First-principles data

Compound & Symmetry & System & Functional & Remark & Result \\
\hline
zinc beryllium telluride (ZnBe$_{3}$Te$_{4}$) & #215 & vacancy on the Be sublattice, under the most favorable growth conditions for the defect & r2SCAN with HSE06 band edges & - & formation energy with Fermi level at valence band top (charge +2) 2.56 eV; formation energy with Fermi level at valence band top (charge +1) 2.28 eV; formation energy with Fermi level at valence band top (charge 0) 1.62 eV; formation energy with Fermi level at valence band top (charge -1) 2.04 eV; formation energy with Fermi level at valence band top (charge -2) 2.86 eV \\
calcium tungsten oxide (Ca$_{3}$WO$_{6}$) & #14 & substitutional Li impurity at the Ca site, crystallographic site 2a located at 0, 0, 0 & r2SCAN with HSE06 band edges & further charges may be stable & transition level above valence band (+3/0) 1.05 eV; transition level below conduction band (+3/0) 3.63 eV; transition level above valence band (0/-1) 1.16 eV; transition level below conduction band (0/-1) 3.52 eV \\
Ba2VO(PO4)2 & C2/c & (100) surface, ending in O over O and Ba, from the bulk band edges & r2SCAN+U & - & electron affinity 2.76 eV \\
cobalt silicide (Co$_{3}$Si) & #194 & (10$\bar{1}$0) slab, outermost layer CoSi, subsurface 2 Co & r²SCAN & - & outer atoms move out from slab middle (Si) -0.09 Å; outer atoms move out from slab middle (Co) -0.18 Å \\